DFT results

formula & system & theory & remark & mean nearest-neighbor distance of Cl [Å] & displacement of Cl from the lattice site [Å] & mean nearest-neighbor distance of the replaced atom in the undoped host [Å] \\
\hline
chlorine-doped 2H-WSe$_{2}$ (P63/mmc) at a doping level of 6.7×10²⁰ atoms/cm³ (2.08% Se-site substitution) & bulk layered crystal, periodic array of neutral dopants, at the undoped r2SCAN+rVV10 lattice, site symmetry 3m & r2SCAN+rVV10 & not checked against measurements & 2.501 & 0.09 & 2.533 \\